Simulation summary

a lone Mo adatom on two epitaxial Ta monolayers strained to the in-plane lattice of the underlying W(110) was studied in r2SCAN+rVV10 (remark: the added element's arrangement is assumed), where its minimum adatom–Ta distance at the TS of the lowest-barrier hop equals 2.44 angstrom, its Δz from the clean surface's topmost atom, at the saddle point of the hop with the lowest activation energy equals 1.89 angstrom, its q_Bader at the saddle point of the easiest hop equals -0.35 e and its adatom spin moment magnitude (Hirshfeld) at the lowest-barrier hopping saddle point equals 1.02 Bohr magnetons.
Within r2SCAN+rVV10, Mo adatom on Ta(2 ML)/Mo(110), pseudomorphic (remark: the added element's arrangement is assumed) is found to have a shortest adatom–Ta bond length at the global-minimum site of 2.49 angstrom, a zad − z_top(clean) at the lowest-energy site of 1.78 angstrom, a Bader charge at the preferred adsorption site of -0.42 e and a Hirshfeld spin moment (absolute value) of the adsorbed atom at its global-minimum adsorption site of 0.00 Bohr magnetons.
Within r2SCAN+rVV10, Au/Ta(110) (single adatom) is found to have a shortest adatom–Ta bond length at the global-minimum site of 2.67 angstrom, a zad − z_top(clean) at the lowest-energy site of 2.01 angstrom, a Bader charge at the preferred adsorption site of -0.74 e and a Hirshfeld spin moment (absolute value) of the adsorbed atom at its global-minimum adsorption site of 0.00 Bohr magnetons.
Within r2SCAN+rVV10, a single Ir adatom on Ir(111) with Ta in a quarter of its top layer (remark: the program warned about an electronic state; the added element's arrangement is assumed) is found to have a shortest adatom–Ta bond length at the global-minimum site of 2.41 angstrom, a zad − z_top(clean) at the lowest-energy site of 1.84 angstrom, a Bader charge at the preferred adsorption site of -0.39 e and a Hirshfeld spin moment (absolute value) of the adsorbed atom at its global-minimum adsorption site of 0.27 Bohr magnetons.
Within rev-vdW-DF2, a lone Bi atom on otherwise adsorbate-free θ-TaN(0001) with Ta as the outermost layer is found to have a shortest adatom–Ta bond length at the global-minimum site of 2.92 angstrom, a zad − z_top(clean) at the lowest-energy site of 2.35 angstrom, a Bader charge at the preferred adsorption site of -0.37 e and a Hirshfeld spin moment (absolute value) of the adsorbed atom at its global-minimum adsorption site of 0.00 Bohr magnetons.